{"compound": "gas-phase reaction MoO2Br2 + SiH3NHSiH3 → MoO2(N(SiH3)2)Br + HBr", "system": "second reactant: a molecular model of an imide bridge; surface modeled: silicon nitride", "method": "PW6B95-D3(BJ)//ωB97X-D3(BJ)", "remark": "not checked against measurements", "ΔHr(T = 298 K) [kJ mol⁻¹]": 31.5}
{"compound": "HF + SiH(NH2)2(SiH3) → SiHF(NH2)2 + SiH4 (in water)", "system": "solutes in molecular (undissociated) form, 1 M in pure water, implicit solvation only", "method": "DLPNO-CCSD(T)/CBS//B3LYP-D4 plus ωB97M-V/SMD solvation", "remark": "checked against only a few measurements; the continuum hydrates HF too weakly", "free-energy change ΔG from reactants to products at 25 °C [kJ mol⁻¹]": -163.2}
{"compound": "short-circuited RuAl(110)/Hf0.5Zr0.5O2(001)/RuAl(110) capacitor with a ferroelectric Pca2_1 film", "system": "8 cation planes thick, ordered alloy, CsCl-type RuAl strained to fit the film, abrupt single-domain model, polarization counted from cubic fluorite, polarized from bottom to top, with one O vacancy in the outermost layer at the bottom interface, one per 79 Å², neutral cell, planes counted from the interface that the polarization points away from", "method": "r²SCAN+rVV10", "remark": "not checked against measurements", "avg. cation Bader charge, cation plane no. 7 [e]": 2.66, "avg. cation Bader charge, cation plane no. 8 [e]": 2.34}
{"compound": "hexagonal Re", "space_group": "P63/mmc", "system": "Ni solute atom at an Re lattice site near the I2 SF on (0001)", "method": "PBEsol on r²SCAN geometries", "remark": "not checked against measurements", "ΔE_seg (site adjacent to the fault plane, nearest position, negative = segregation favored) [eV]": 0.165, "E_seg at the most stable site near the fault, negative for binding [eV]": 0.020}
{"compound": "bare Pnma-NiSi(010) (shortest cell edge along b)", "system": "surface Si atom (bonded to 4 Ni and Si, and to C of the adsorbate; 0.2 Å above the adsorbate-free surface's top heavy atom) beside reacted ZnMe2 (split into CH3Zn (on Ni and Si) and CH3 (on Si)), surface coverage 0.89 nm⁻²", "method": "r²SCAN ΔSCF on r²SCAN+rVV10 geometries", "remark": "its lab check passed, but had no case like this; the thin slab distorts; the surface is metastable, as it has a lower form; other products may be lower", "Si 2p3/2 XPS peak position on a Fermi-referenced binding-energy scale calibrated with one measured line [eV]": 99.35, "Si 2p3/2 binding energy shift relative to the substrate peak [eV]": -0.21, "Si 2p3/2 core-level shift excluding final-state screening, relative to the same line of the substrate [eV]": -0.33, "final-state contribution to the Si 2p3/2 core-level shift relative to the substrate peak [eV]": 0.12}
{"compound": "InGaZnO4 in the amorphous phase", "system": "O atom (neighbours Ga at 1.81 Å (which has 4 O), Zn at 1.97 Å (5 O), In at 2.10 Å (5 O); 3.6 Å from the defect) at interstitial H (charge -1; as H on metal; nearest metals Ga at 1.6 Å, Zn at 1.7 Å, In at 2.9 Å, Zn at 3.0 Å and Zn at 3.5 Å)", "method": "r²SCAN ΔSCF", "remark": "not checked against measurements; a learned potential made the glass; usually not the lowest form at this charge; includes a lasting rearrangement of the glass; without the cell's charged background, about 0.2 eV higher per unit of positive charge", "O 1s core-level binding energy shift relative to the O average in the defect-free film [eV]": -0.17}
{"compound": "gaseous MoCl5(NHMe)", "system": "name: pentachloro(methylamido)molybdenum", "method": "B2GP-PLYP-D3(BJ)//ωB97X-D3(BJ)", "remark": "not checked against measurements; the ion is at best metastable", "adiabatic ionization energy [eV]": 8.99}
{"compound": "gaseous Ir(CO)3(NO)", "system": "name: tricarbonyl(nitrosyl)iridium", "method": "ωB97M-V without VV10//ωB97X-D3(BJ)", "remark": "not checked against measurements", "isotropic static electronic polarizability [Å³]": 15.0}
{"compound": "a-InGaO (In:Ga = 1:1)", "system": "O atom (bonded to 3 Ga; 2.64 Å from the defect) at interstitial H (charge +1; as a hydroxyl; nearest metals Ga at 2.5 Å, Ga at 2.7 Å, In at 2.7 Å, In at 2.7 Å and Ga at 2.8 Å)", "method": "LAK on r²SCAN geometries", "remark": "such values missed their lab check; a learned potential made the glass", "¹⁷O quadrupole coupling C_Q (eQV_zz/h) [MHz]": 5.65}
{"compound": "InP (F-43m) with Be on 6.25% of the In sites (1.2×10²¹ cm⁻³)", "system": "periodic array of neutral dopants, at the undoped r2SCAN+rVV10 lattice, no spin-orbit coupling", "method": "DFT (r2SCAN)", "remark": "the same calculation in HSE06 missed its lab check", "energy upshift ΔE of the fundamental absorption edge [eV]": 0.533, "hole effective mass from the plasma frequency [m₀]": 0.562, "plasma energy Ep without background dielectric screening [eV]": 1.74}
{"compound": "clean Ag(111)", "system": "ordered monolayer of the carboxylic acid C5H10O2 (R-COOH → RCOO* + ½ H2, R = butyl), packing density 3.97 molecules/nm², 2 per supercell", "method": "BEEF-vdW on rev-vdW-DF2 geometries", "remark": "not checked against measurements", "energy of reaction per attached molecule starting from the unfunctionalised substrate and the gas (negative if downhill) [eV]": -0.34, "work function of the bare surface [eV]": 4.67}
{"compound": "hydroxylated m-ZrO2(-111) with 4.5 bridging OH/nm²", "system": "reaction [C5H7O2]* + MoO2Cl2 → Cl* + [C5H7O2]MoO2Cl* at a full inhibitor layer of acetylacetone (enol) (bound by Hacac + OH* → C5H7O2* + H2O; 3.0 per nm²), less one molecule per cell,, supercell area 1.33 nm², p_gas = 10 Pa", "method": "transition-state theory on r²SCAN+rVV10", "remark": "not checked against measurements; the reference layer relaxed to a lower form; with estimated vibrations", "log10 of the first-order pre-exponential factor for reaction of the adsorbed species in s⁻¹ at 400 °C": 13.2, "log10(k/s⁻¹) from the adsorbed state at 400 °C": 4.3}
{"compound": "non-crystalline In–Ga–Zn oxide with [In]:[Ga]:[Zn] = 2:1:3", "system": "Zn atom (bonded to 4 O; 3.93 Å from the defect) at an O vacancy (charge +2; the missing O was bonded to 1 In, 1 Ga and 2 Zn; nearest metals Zn at 2.1 Å, Zn at 2.2 Å, In at 2.4 Å, Ga at 2.5 Å and In at 3.0 Å)", "method": "LAK on r²SCAN geometries", "remark": "such values missed their lab check; a learned potential made the glass; the sign means little, as η is near 1", "⁶⁷Zn quadrupolar coupling constant C_Q [MHz]": -8.8}
{"compound": "Ni at the coincidence interface of Cu(111) with Ru(0001)", "system": "one solute atom per 0.72 nm², matched at 13:12 surface cells, rotated by 16.1°, Ru strained by -2.7% and -2.7%", "method": "DFT (PBEsol)", "remark": "the same calculation in r2SCAN missed its lab check; an idealized interface, with no sites tried inside the Ru; the conductor would break within itself first", "change in ideal work of separation per segregant atom, Rice-Wang thermodynamic model, segregant on the Cu fracture surface (negative if embrittling) [eV]": 0.08}
{"compound": "Ti on W's site beside a vacancy of Se in free-standing monolayer 2H-WSe2", "method": "hybrid DFT (HSE06)", "remark": "such sites, shapes and spins missed their lab check", "QB(Ti) at q = -1 [e]": 1.55, "total spin magnetisation (q = -2) [μ_B]": 0.0, "nearest-neighbour Ti–Se distance in charge state -2 [Å]": 2.51, "QB(Ti) at q = -2 [e]": 1.54}
{"compound": "[In(C5H7NO4)(H2O)3]+ (solvent: water)", "system": "distorted octahedral, singlet, ligand bound by 1 amine N and 2 carboxyl O; ligand, in any protonation state: L-glutamate", "method": "B3LYP-D4/C-PCM with no outer waters", "O-H bond distance (most positive H) [Å]": 0.973, "ZPVE [kJ mol⁻¹]": 538.5, "In coordination number": 6}